First-principles data

We ran r2SCAN+rVV10 on the ligand transfer O* + WOF4 → O-WOF3* + F*, which hands F to a top Hf atom (originally bonded to 6 O) on adsorbate-free m-HfO2(-111) (1.31 nm² cell) and found that its length of the newly formed F-Hf bond in the product is 1.91 Å and its length of the newly formed W-O bond in the product is 1.82 Å.